DFT results

crystal, system, theory, remark, result
"interfacial Nb at coincident Ru(0001)/TaN(0001) (WC type, Ta-terminated)", "one solute atom per 1.01 nm², matched at 16:13 surface cells, rotated by 13.9°, TaN strained by 2.2% and 2.2%", r2SCAN meta-GGA, "this method missed its lab check; an idealized interface, with no sites tried inside the TaN; the host has moments that may be an artifact; the conductor would break within itself first", "Rice-Wang change in work of separation per solute atom, solute on the TaN fracture surface (negative if embrittling) 1.14 eV; change in Griffith work of interfacial separation due to the solute, per unit area, solute on the TaN free surface after cleavage 0.18 J/m^2"
substitutional Co on Si sites at the (113) twin boundary of C54-TiSi2, "one solute atom per 0.72 nm², with a the shortest axis and c the longest", DFT (PBEsol), "not checked against measurements; the fracture surfaces are metastable; a lower, rearranged form isn't counted; may depend strongly on the coverage", "Δ(2γ_int) per solute atom in the Rice-Wang model, solute in the as-cleaved position (negative = embrittling) 1.04 eV"
Ti substituting for W at the coincidence interface of tetragonal WSi2(110) with Si-terminated 3C-SiC(111), "one solute atom per 0.71 nm², matched at 4:9 surface cells, rotated by 0.2°, SiC strained by -1.7% and -2.5%", r2SCAN meta-GGA, "this method missed its lab check; an idealized interface, with no sites tried inside the SiC; includes a transfer of charge that parted faces wouldn't have", "Rice-Wang change in work of separation per solute atom, solute on the SiC fracture surface (negative if embrittling) 1.48 eV; change in Griffith work of interfacial separation due to the solute, per unit area, solute on the SiC free surface after cleavage 0.33 J/m^2"
C segregated to the coincidence interface between Cu(111) and W(110), "one solute atom per 1.11 nm², matched at 10:8 surface cells, rotated by 5.3°, W strained by -0.3% and -2.3%", DFT (PBEsol), "the same calculation in r2SCAN missed its lab check; an idealized interface, with no sites tried inside the W; the conductor would break within itself first", "change in Griffith work of interfacial separation per solute atom (Rice-Wang, negative if embrittling), solute on the copper fracture surface 1.55 eV"
Cu on the Ti sublattice at the Σ5 symmetric tilt grain boundary with (210) boundary plane and [001] tilt axis in rock-salt TiN, one solute atom per 0.80 nm², r2SCAN meta-GGA, not checked against measurements, "Δ(2γ_int) per solute atom in the Rice-Wang model, solute in the as-cleaved position (negative = embrittling) -0.39 eV; work of separation with solute minus that without, per area (solute not moved to another surface site after cleavage) -0.08 J/m^2; as-cleaved fracture-surface segregation energy relative to substitutional solute in bulk TiN (negative = attractive) -1.28 eV"
"substitutional Ti on Si sites at the MoSi2(110)/TaN(0001) interface (tetragonal MoSi2, Ta-terminated WC-type TaN)", "one solute atom per 0.71 nm², matched at 4:9 surface cells, rotated by 0.1°, TaN strained by 2.8% and 2.5%", RPBE, "the same calculation in r2SCAN missed its lab check; an idealized interface, with no sites tried inside the TaN; the conductor would break within itself first", "Rice-Wang change in work of separation per solute atom, solute on the MoSi2 fracture surface (negative if embrittling) -0.42 eV"
V at the Mo(110)/α-quartz SiO2(0001) coincidence interface with O-terminated SiO2, "one solute atom per 1.19 nm², matched at 17:6 surface cells, rotated by 4.7°, SiO2 strained by -0.9% and -4.3%", RPBE, "the same calculation in r2SCAN missed its lab check; an idealized interface, with no sites tried inside the SiO2; the partner has distorted; the conductor would break within itself first; the fracture surfaces are metastable; the bare oxygen-rich face may have a lower form", "change in Griffith work of interfacial separation per solute atom (Rice-Wang, negative if embrittling), solute on the molybdenum fracture surface 0.45 eV"
vanadium at the coincidence-lattice interface of copper (111) with the titanium-terminated (111) face of TiN, "one solute atom per 0.66 nm², matched at 4:3 surface cells, rotated by 30°, TiN strained by -2.4% and -2.4%", r2SCAN meta-GGA, "this method missed its lab check; an idealized interface, with no sites tried inside the TiN; the conductor would break within itself first", "change in Griffith work of interfacial separation per solute atom (Rice-Wang, negative if embrittling), solute on the copper fracture surface 0.43 eV; change in work of separation per area for cleavage that leaves the solute on copper 0.10 J/m^2"
Al_Si at the coincidence-site interface between C54 TiSi2(001) and bcc-Ta(110), "one solute atom per 1.18 nm², matched at 6:15 surface cells, rotated by 10.7°, Ta strained by 1.6% and 0.2%, with a the shortest axis and c the longest", DFT (PBEsol), "the same calculation in r2SCAN missed its lab check; an idealized interface, with no sites tried inside the Ta; the conductor would break within itself first", "Rice-Wang change in work of separation per solute atom, solute on the TiSi2 fracture surface (negative if embrittling) -0.04 eV"
In at the Cu(111)/N-terminated wurtzite AlN(000-1) coincidence interface, "one solute atom per 0.72 nm², matched at 13:9 surface cells, rotated by 13.9°, AlN strained by -2.2% and -2.2%", DFT (PBEsol), "the same calculation in r2SCAN missed its lab check; an idealized interface, with no sites tried inside the AlN; the cell's two interfaces act on each other across the thin layer; the fracture surfaces are metastable; the conductor would break within itself first", "change in Griffith work of interfacial separation per solute atom (Rice-Wang, negative if embrittling), solute on the copper fracture surface -0.46 eV"
Ta substituting for Al at the Σ5 (310)[001] symmetric tilt grain boundary in RhAl with the CsCl structure, one solute atom per 0.84 nm², DFT (PBEsol), not checked against measurements, "Δ(2γ_int) per solute atom in the Rice-Wang model, solute in the as-cleaved position (negative = embrittling) 0.49 eV"
Ti substituting for Hf at the (110) twin boundary in monoclinic HfO2, "charge 0, one solute atom per 1.15 nm²", HSE06 hybrid DFT, not checked against measurements; the cut leaves faces that lie above the crystal's plain ones, "Δ(2γ_int) per solute atom in the Rice-Wang model, solute in the as-cleaved position (negative = embrittling) -0.34 eV"
interstitial O at the (114)[1-10] symmetric tilt grain boundary in C11b WSi2, one solute atom per 0.82 nm², RPBE, not checked against measurements, "Δ(2γ_int) per solute atom in the Rice-Wang model, solute in the as-cleaved position (negative = embrittling) -2.28 eV"
Ti substituting for Ni at the Σ7 (321)[-111] symmetric tilt grain boundary in CsCl-type NiAl, one solute atom per 0.92 nm², DFT (PBEsol), not checked against measurements, "Δ(2γ_int) per solute atom in the Rice-Wang model, solute in the as-cleaved position (negative = embrittling) 0.34 eV"
germanium atom replacing aluminum at the Σ3 [1-10](111) symmetric tilt grain boundary in RuAl of CsCl type, one solute atom per 0.62 nm², DFT (PBEsol), not checked against measurements; the fracture surfaces are metastable, "Δ(2γ_int) per solute atom in the Rice-Wang model, solute in the as-cleaved position (negative = embrittling) -0.63 eV"
Ni at the fcc Al Σ5 (310)[001] symmetric tilt GB, one solute atom per 1.01 nm², RPBE, only its sign in r2SCAN was checked against measurements; may depend on the cell's size, "Δ(2γ_int) per solute atom in the Rice-Wang model, solute in the as-cleaved position (negative = embrittling) 0.64 eV"
Mg at the Ta-terminated Cu(111)/B1-TaN(111) coincidence interface, "one solute atom per 0.72 nm², matched at 13:9 surface cells, rotated by 13.9°, TaN strained by -2.3% and -2.3%", RPBE, "the same calculation in r2SCAN missed its lab check; an idealized interface, with no sites tried inside the TaN; the partner has distorted; the conductor would break within itself first", "change in Griffith work of interfacial separation per solute atom (Rice-Wang, negative if embrittling), solute on the copper fracture surface -0.21 eV"
Cu Σ5 (001) twist GB (fcc) with Pd, one solute atom per 0.64 nm², r2SCAN meta-GGA, only its sign was checked against measurements, "Δ(2γ_int) per solute atom in the Rice-Wang model, solute at its most stable site on either fracture surface (negative = embrittling) 0.18 eV; work of separation with solute minus that without, per area (solute at the most stable site of either fracture surface) 0.05 J/m^2"
Mn solute at the Mo(110)∥BLG coincidence-lattice interface, "one solute atom per 1.12 nm², matched at 16:22 surface cells, rotated by 6.2°, graphene strained by -0.1% and -2.6%", RPBE+D4, "the same calculation in r2SCAN missed its lab check; an idealized interface, with no sites tried inside the graphene; its dispersion energy is unsure; its electronic state is unsure", "change in Griffith work of interfacial separation per solute atom (Rice-Wang, negative if embrittling), solute on the molybdenum fracture surface -0.14 eV"
W at the Σ7 (321)[-111] symmetric tilt grain boundary in fcc Ir, one solute atom per 0.83 nm², r2SCAN meta-GGA, only its sign was checked against measurements, "Δ(2γ_int) per solute atom in the Rice-Wang model, solute at its most stable site on either fracture surface (negative = embrittling) -0.26 eV; work of separation with solute minus that without, per area (solute at the most stable site of either fracture surface) -0.05 J/m^2"
cobalt at the coincidence-lattice interface between Mo(110) and the Si-terminated (111) face of cubic 3C-SiC, "one solute atom per 0.84 nm², matched at 6:5 surface cells, rotated by 19.5°, SiC strained by 2.3% and 0.2%", r2SCAN meta-GGA, "this method missed its lab check; an idealized interface, with no sites tried inside the SiC; includes a transfer of charge that parted faces wouldn't have", "Rice-Wang change in work of separation per solute atom, solute on the SiC fracture surface (negative if embrittling) 0.17 eV; change in Griffith work of interfacial separation due to the solute, per unit area, solute on the SiC free surface after cleavage 0.03 J/m^2"
Ti at the coherent interface of Ir(111) with Ru(0001), "one solute atom per 0.77 nm², matched at 1:1 surface cells, rotated by 0°, Ru strained by 0.5% and 0.5%", RPBE, "the same calculation in r2SCAN missed its lab check; an idealized interface, with no sites tried inside the Ru; the conductor would break within itself first", "change in Griffith work of interfacial separation per solute atom (Rice-Wang, negative if embrittling), solute on the ruthenium fracture surface 1.88 eV"
Cu solute at the Σ5(210)[001] STGB in bcc W, one solute atom per 0.90 nm², r2SCAN meta-GGA, only its sign was checked against measurements, "Δ(2γ_int) per solute atom in the Rice-Wang model, solute at its most stable site on either fracture surface (negative = embrittling) -0.77 eV; work of separation with solute minus that without, per area (solute at the most stable site of either fracture surface) -0.14 J/m^2"
Zr on the Al site at the (112)[1-10] symmetric tilt grain boundary in θ-CuAl2, one solute atom per 0.83 nm², r2SCAN meta-GGA, not checked against measurements; the fracture surfaces are metastable, "Δ(2γ_int) per solute atom in the Rice-Wang model, solute in the as-cleaved position (negative = embrittling) 1.81 eV; work of separation with solute minus that without, per area (solute not moved to another surface site after cleavage) 0.35 J/m^2; as-cleaved fracture-surface segregation energy relative to substitutional solute in bulk CuAl2 (negative = attractive) 1.51 eV"